Calculated properties

Compound  Case  Method  Remark  Initial-state Y 3d core-level binding energy shift relative to the pristine crystal for an atom 2.7 Å from the defect center [eV]  Initial-state E<sub>B</sub>(defective) − E<sub>B</sub>(pristine) for Y 3d, averaged over 2 atoms 4.3 Å from the defect center [eV]  Initial-state E<sub>B</sub>(defective) − E<sub>B</sub>(pristine) for Y 3d, averaged over 2 atoms 4.6 Å from the defect center [eV]  Initial-state Y 3d core-level binding energy shift relative to the pristine crystal for an atom 5.1 Å from the defect center [eV]  Initial-state Y 3d core-level binding energy shift relative to the pristine crystal for an atom 5.3 Å from the defect center [eV]
C-type Y<sub>2</sub>O<sub>3</sub>  Al<sub>Y</sub>-Al<sub>Y</sub> pair, 0 charge state, on two yttrium sites, one coordinated by 6 O at 2.25 to 2.33 Å and the other by 6 O at 2.28 Å  r2SCAN  such values missed their lab check, which had only other elements  0.14  0.18  0.08  0.32  -0.01